Simulation summary

According to GGA-PBEsol, TaRu (Pmmn, orthorhombic) (in the MoRu lattice) has a DOS within ~0.2 eV of E_F of 1.166 states/eV per atom and an average v_F of 3.815 10⁵ m/s. At the HSE06 level, MgIr2Ga (P4/mmm) (+1.5% biaxial strain in the (100) plane, other dimensions held) shows a computed band-gap energy of 0.00 eV. According to PET-MAD-S 1.6 (machine-learned potential), SnPb3Ge4 (P3m1, trigonal) has a volume of 31.2 Å³ per atom. According to r²SCAN, NbIrAl2 (P4/mmm, tetragonal) has a unit cell dimension a of 2.936 Å, a lattice parameter c of 6.968 Å, a calculated density of 9.375 g/cc and a mean nearest-neighbour (NN) spacing of 2.644 Å.